the aqueous cleavage of the Hf-N bond of Hf(NH2)3-NHHf(NH2)3 (a cluster model of a nitrogen-rich nitride of Hf) by H2O2 (keeping its O-O bond) (3 further explicit waters, etchant at 1 mol/L, a path on which the metal first binds the new group) was studied in ωB97M-V/SMD//B3LYP-D4 (remark: this method missed its lab check; includes the metal's uptake of water; the metal may hold too few waters; forms with a further bridge, which can be much lower, were left out), where its electronic energy of the second transition state relative to the separated reactants (H transfer) equals -519.8 kJ/mol.
Within ωB97M-V/SMD//B3LYP-D4, H3PO4-induced splitting of Sc(OH)2(H2O)-OSc(OH)2(H2O) (Sc2O3 model cluster) at its Sc–O bond under aqueous conditions (3 further explicit waters, etchant at 1 mol/L, a path on which the metal first binds the new group) (remark: this method missed its lab check; includes the metal's uptake of water; the metal may hold too few waters; forms with a further bridge, which can be much lower, were left out) is found to have an electronic energy of the second transition state relative to the separated reactants (Sc-O breaks and H transfer) of -206.0 kJ/mol.
Within ωB97M-V/SMD//B3LYP-D4, silicon nitride Si-N scission by OH⁻ with N(CH3)4⁺ (aqueous, cluster model Si(NH2)3-N(SiH3)2) (3 further explicit waters, etchant at 1 mol/L, its parts already together, associative path) (remark: this method missed its lab check; no saddle was found, so a constrained structure stands in for it) is found to have an electronic energy of the second transition state relative to the separated reactants (Si-N breaks) of -20.2 kJ/mol.
aqueous-phase rupture of the Ge–Si linkage in Ge(SiH3)2(OH)-SiH3, a cluster mimicking SiGe, by OH⁻ in the presence of N(CH3)4⁺ (3 further explicit waters, etchant at 1 mol/L, its parts already together, associative path) was studied in ωB97M-V/SMD//B3LYP-D4 (remark: this method missed its lab check; no saddle was found, so a constrained structure stands in for it), where its electronic energy of the second transition state relative to the separated reactants (Ge-Si breaks) equals 20.5 kJ/mol.